DFT results

AgRh3Hf8 in P4/mmm by r2SCAN -> Im ε_inter at ħω = 0.5 eV 63, Im ε_inter at ħω = 0.75 eV 44, Im ε_inter at ħω = 1 eV 30, Im ε_inter at ħω = 1.25 eV 23, Im ε_inter at ħω = 1.5 eV 25, Im ε_inter at ħω = 2 eV 20
GaPt7Ca2P3 in I-4m2 by r2SCAN -> Im ε_inter at ħω = 3 eV 11, Im ε_inter at ħω = 5 eV 7.0
CuBaTe2Se4 in I-42m by r²SCAN+rVV10 -> Im ε_inter at ħω = 3 eV 6.1, Im ε_inter at ħω = 5 eV 6.7
Rh5Hf6Mg in Immm by r2SCAN -> Im ε_inter at ħω = 0.5 eV 127, Im ε_inter at ħω = 0.75 eV 67, Im ε_inter at ħω = 1 eV 39, Im ε_inter at ħω = 1.25 eV 28, Im ε_inter at ħω = 1.5 eV 20, Im ε_inter at ħω = 2 eV 13
Ti3GaC2 in P63/mmc by r2SCAN -> Im ε_inter at ħω = 3 eV 15, Im ε_inter at ħω = 5 eV 13
Al2Pt6B in Fm-3m by r2SCAN -> Im ε_inter at ħω = 3 eV 12, Im ε_inter at ħω = 5 eV 7.8
SnRh3B in R-3m by r2SCAN -> Im ε_inter at ħω = 0.5 eV 46, Im ε_inter at ħω = 0.75 eV 46, Im ε_inter at ħω = 1 eV 34, Im ε_inter at ħω = 1.25 eV 28, Im ε_inter at ħω = 1.5 eV 35, Im ε_inter at ħω = 2 eV 32
Au7Ca3Si4 in Imm2 by r2SCAN -> Im ε_inter at ħω = 0.5 eV 44, Im ε_inter at ħω = 0.75 eV 34, Im ε_inter at ħω = 1 eV 34, Im ε_inter at ħω = 1.25 eV 22, Im ε_inter at ħω = 1.5 eV 19, Im ε_inter at ħω = 2 eV 20
Ga2RuNi9 in P4/mmm by r2SCAN -> Im ε_inter at ħω = 3 eV 12, Im ε_inter at ħω = 5 eV 6.2
Mg8AgAl2 in Immm by r2SCAN -> Im ε_inter at ħω = 3 eV 6.6, Im ε_inter at ħω = 5 eV 1.1
Pd9TiSb2 in P4/mmm by r2SCAN -> Im ε_inter at ħω = 3 eV 17, Im ε_inter at ħω = 5 eV 7.2
AlFe2Y2 in P4/mbm by r2SCAN -> Im ε_inter at ħω = 3 eV 12, Im ε_inter at ħω = 5 eV 5.0